Task: estimate the DD-RSH-CAM result for a Co_i center in ordered AlSb0.5As0.5 (P-4m2) (chemically ordered alloy) (remark: a lower state may be missing; a charge may not be stable; this method missed its lab check on levels).
Answer: PL FWHM (300 K, electron capture, initial charge +2) 0.23 eV

Q: What does HSE06 give for a B_Ga-H_i pair in ZB GaAs (charge 0, spin 1/2, about C3v symmetry, nucleus: As with 1 H at 2.02 Å and 3 Ga at 2.42 to 2.43 Å, with the most spin) (remark: the isotropic part lacks core polarization; in a test radical the isotropic part was over 25% off the all-electron value)?
A: The isotropic part of the ⁷⁵As hyperfine interaction is 246 MHz and the ⁷⁵As anisotropic hyperfine constant b (A∥ = a + 2b) is 207 MHz.

Q: What does r2SCAN+rVV10 give for Mg-substituted wurtzite ZnS (4.17% cation-site substitution) (zero pressure, one Zn46Mg2S48 SQS) (remark: not checked against measurements)?
A: The k_t² is 0.5 %.

Task: estimate the HSE06 on r2SCAN geometries result for AlSb (F-43m) with 6.25% of the Al atoms replaced by Zn (1.1×10²¹ cm⁻³) (neutral dopants in a periodic supercell, lattice constants fixed at the undoped r2SCAN+rVV10 values, without SOC) (remark: not checked against measurements).
Answer: valence band maximum minus Fermi energy for the pristine crystal with an equal number of holes in the rigid-band picture 0.277 eV and density of states at the Fermi energy for a rigid-band model of the pristine host with equal hole density 6.1e+21 per eV per cm³

Task: estimate the HSE06 result for a water molecule taken up intact or as two OH groups by an amorphous oxide of indium, gallium and zinc in the atomic ratio 1:1:4 (remark: a learned potential made the glass; not checked against measurements, and a related check on crystals missed).
Answer: standard deviation over sites beside voids of the energy as two hydroxyls minus that as the intact molecule 0.40 eV

Q: What does HSE06 give for an O vacancy with added S near the interface of amorphous HfO2 on amorphous In2O3 (5.4 Å into the amorphous HfO2 from interface 1) (remark: one site in one model; one charge is only metastable; the defect moves or rebonds away from this site; a nearby site is lower; a lower state of another sort isn't counted; includes a wider rearrangement of the stack; an unsure charge correction; its depth differs with its charge; this method missed its lab check)?
A: The E(+6/+5) − E_V, with E_V of amorphous In2O3 is 4.48 eV.

Q: What does r2SCAN give for a free-standing [2-1-10] nanowire (d = 0.64 nm) of Re (P63/mmc) (6 atoms per unit cell, T = 300 K, transport along the wire axis) (remark: not checked against measurements)?
A: The ballistic conductance is 5.27 G₀, the ballistic conductance per unit cross-sectional area is 1.28 ×10¹⁵ S/m², the area-normalized ballistic conductance relative to bulk is 1.15 and the σ/σ_bulk (same constant τ) is 1.07.

Task: estimate the PBEsol result for Mg at the coincidence interface of Ru(0001) with N-terminated WC-type TaN(0001) (one solute atom per 1.01 nm², matched at 16:13 surface cells, rotated by 13.9°, TaN strained by 2.2% and 2.2%) (remark: not checked against measurements; an idealized interface, with no sites tried inside the TaN).
Answer: segregation energy at the preferred site with respect to the substitutional position in bulk Ru (negative = exothermic) -2.23 eV

Task: estimate the r2SCAN result for an O atom (bonded to 3 In and 1 Ga; 2.33 Å from the defect) at an O vacancy holding one H (charge -1; as H on metal; the missing O was bonded to 3 In and 1 Ga; nearest metals Ga at 1.7 Å, In at 2.0 Å, In at 2.4 Å, In at 2.7 Å and In at 2.9 Å) in amorphous In-Ga oxide (In:Ga = 1:1) (remark: such values missed their lab check; a learned potential made the glass; the structure isn't a minimum in HSE06; it may ionize in a larger cell; metals trap two of the electrons, and in HSE06 such forms are almost never as stable as charge +1).
Answer: ¹⁷O quadrupolar coupling constant C_Q -1.65 MHz and η_Q 0.58

Task: estimate the PBEsol on HSE06 geometries result for a N_O-N_O pair in InGaZnO4 (P2/m) (Ga and Zn ordered in rows, charge +2, spin 1, on the O site with 2 Ga and 2 Zn at a mean 1.99 Å and the O site with 3 In and 1 Zn at a mean 2.12 Å, about C1 symmetry, nucleus: N with 1 N at 1.29 Å, 1 Ga at 2.00 Å and 2 Zn at 2.08 to 2.19 Å, part of the defect, 1.29 Å from the atom with the most spin) (remark: the ground state is unsure).
Answer: ¹⁴N isotropic hyperfine coupling constant 8.84 MHz, axial part b of the ¹⁴N hyperfine interaction (A∥ = a_iso + 2b) -8.23 MHz, quadrupolar coupling constant C_Q for nitrogen-14 1.14 MHz and Voronoi atomic spin population ρ 0.635 electrons

Q: What does r2SCAN give for a Zn atom (bonded to 3 O; to 4 O without the defect; 1.64 Å from the defect) at an O vacancy (charge 0; the missing O was bonded to 2 In and 1 Zn; nearest metals In at 1.6 Å, Zn at 1.6 Å, In at 2.1 Å, Zn at 2.9 Å and Zn at 3.2 Å) in amorphous InZnO_x (In/Zn = 1/2) (remark: not checked against measurements; a learned potential made the glass; with the core hole its sign may differ)?
A: The ΔE_B(Zn 1s, initial state) with respect to the pristine-film Zn average is 1.06 eV and the Zn 1s BE shift (initial state only, same atom, defective minus pristine) is 0.94 eV.

Task: estimate the rev-vdW-DF2 result for Al adsorbed on free-standing single-layer SnO.
Answer: favored charge state with the Fermi energy at the gap centre 0.00 e